First-principles data

compound; case; method; Se 4p component of the MO hosting the attached electron after geometry relaxation of the anion [%]; O 2p component of the MO hosting the attached electron after geometry relaxation of the anion [%]; root-mean-square (RMS) radius of the orbital occupied by the extra electron in the geometry-optimized anion [Å]
gaseous SeH(OSiMe3); name: hydrido(trimethylsiloxo)selenium; ωB97M-V//ωB97X-D3(BJ); 46; 45; 2.0